Formula	Symmetry	System	Method	Result
MoNiB2	Pnma	-	PBEsol	min. optical phonon freq. at Γ (imag. as negative) 119.9 cm-1
Mo3B2	P4/mbm	As substituting for Mo (6-fold site), 1 in 18	r²SCAN	D(E) averaged from about 0.4 eV below to about 0.4 eV above EF 0.483 states/eV per atom
SnSSe	C2/m, No. 12	isolated sheet, 2-layer slab	HSE06+D3	calculated min. direct gap 1.758 eV; hole effective mass (harmonic mean over directions) 0.363 m_0
Hf3Se	Cmcm, No. 63	Zr_Hf center (15-fold site), 1 out of 18	PBEsol	substitution energy E_sub -0.23 eV